Simulation summary

Formula, Symmetry, Functional, Result
monoclinic RbHfTi₂N₄ (rubidium hafnium titanium nitride), P2₁/m, DFT (r2SCAN), density ρ 6.98 g/cm³; E_hull (compound itself excluded from the hull) 78 meV atom⁻¹; energy of cohesion 5.96 eV per atom; N(EF) 0.27 per eV per atom
tetragonal Cs₆W₂O₉ (cesium tungsten oxide), I4/m, DFT (r2SCAN), density ρ 5.14 g/cm³; E_hull (compound itself excluded from the hull) 29 meV atom⁻¹; energy of cohesion 4.85 eV per atom
CsThAu2Sb2, P63/mmc, DFT (r2SCAN), E_form -0.78 eV per atom
triclinic LaBN₂(11̄0) surface, P1̄, DFT (r2SCAN), valence band maximum below the vacuum level 3.83 eV